DFT results

HISS gives a substitutional nitrogen impurity neighboring an oxygen interstitial (N_Ge–O_i) in diamond-cubic germanium (total magnetic moment 1 μB for q = 0 and 0 μB for q = -1) (remark: this method missed its lab check) a transition level above valence band (0/-1) of 0.58 eV and a transition level below conduction band (0/-1) of 0.49 eV.
DD-r2SCAN gives an arsenic-on-oxygen substitution (As_O) in bixbyite indium(III) oxide in Ia-3 (total magnetic moment 1 μB for q = +4 and 0 μB for q = +3) (remark: it has rearranged away from the named sites; one charge is never the lowest (negative U); the host also self-traps holes; such values missed their lab check) an emission width at 0 K (hole capture at charge +3) of 0.39 eV.